First-principles data

Ag₂SbTe₂Se in Cmc2₁ was studied in HSE06 (remark: doubtful: it includes the strain energy of another functional's geometry), where its enthalpy of formation equals -0.06 eV per atom.
Within PBEsol, Ga4As2PBi in P-42m is found to have an enthalpy of formation of -0.18 eV per atom.
Experiment gives CdO (Fm-3m) a formation enthalpy of -259.6 kJ/mol (298 K). CdO in Pm-3n was studied in LAK (remark: doubtful: it includes the strain energy of another functional's geometry), where its enthalpy of formation equals -1.27 eV per atom.
Within vdW-DF-C09, Mg₃La₃IrPd₂ in P6̄2m (remark: doubtful: it includes the strain energy of another functional's geometry) is found to have an enthalpy of formation of -0.59 eV per atom.
AgFeI4 in I-4 was studied in WC (remark: not the ground state), where its enthalpy of formation equals -0.34 eV per atom.
Within BEEF-vdW, Mn₂Fe₁₀Pt₂CoNi in Imm2 (remark: doubtful: it includes the strain energy of another functional's geometry) is found to have an enthalpy of formation of -0.04 eV per atom.
Within PET-OMat-S (machine-learned potential), Cu2CoRhAl7 in C2 is found to have an enthalpy of formation of -0.38 eV per atom.
YScZnIn in P4₂/mmc was studied in HSE06, where its enthalpy of formation equals -0.45 eV per atom.
YWB4 in Pbam was studied in r2SCAN+D3(BJ), where its enthalpy of formation equals -0.66 eV per atom.
Measurements on AgGaTe2 (I-42d) find a formation enthalpy of -119.6 kJ/mol (298 K, EMF). chalcopyrite AgGaTe₂ was studied in PET-OMat-S (machine-learned potential), where its enthalpy of formation equals -0.29 eV per atom.
Ru₆RhAl₇ in P4/mmm was studied in optB88-vdW (remark: doubtful: it includes the strain energy of another functional's geometry), where its enthalpy of formation equals -0.70 eV per atom.
ordered Cs₀.₈K₀.₂H in R3̄m was studied in LDA, where its enthalpy of formation equals -0.43 eV per atom.
Within HSE06, HfTaNb in I4mm (remark: doubtful: it includes the strain energy of another functional's geometry) is found to have an enthalpy of formation of 0.09 eV per atom.
GaPbIO₆ in P312 was studied in r2SCAN, where its enthalpy of formation equals -1.11 eV per atom.
Within PBEsol, HfTa₄CN₃ in Cm is found to have an enthalpy of formation of -1.08 eV per atom.
Within r2SCAN+D3(BJ), Nb₃Ga₂C in P4₁32 is found to have an enthalpy of formation of -0.55 eV per atom.
ZrOs₃B₂ in P6/mmm was studied in PBEsol, where its enthalpy of formation equals -0.34 eV per atom.
Within r2SCAN+D3(BJ), InGa3Te2Se2 in Cm is found to have an enthalpy of formation of -0.49 eV per atom.
A two-dimensional structure of LaBrI₂ in Cmcm (1L nanosheet) was studied in r2SCAN+D3(BJ), where its enthalpy of formation equals -2.14 eV per atom.
Within HSE06+D3(BJ), ZrSn₃S₈ in P2/m (remark: doubtful: it includes the strain energy of another functional's geometry) is found to have an enthalpy of formation of -0.86 eV per atom.
La₃V₂N₆ in I4/mmm was studied in r2SCAN, where its enthalpy of formation equals -1.53 eV per atom.
Within PBEsol, Sr₂RuCuO₆ in R3 is found to have an enthalpy of formation of -1.77 eV per atom.
In experiments on Al2SiO5 (phase not stated), the formation enthalpy is -3.358 eV/atom (298 K). Al₂SiO₅ in Cmcm was studied in HSE06, where its enthalpy of formation equals -2.96 eV per atom.
Within HSE06, FeCo5Zn2 in I4/mmm (remark: doubtful: it includes the strain energy of another functional's geometry) is found to have an enthalpy of formation of -0.10 eV per atom.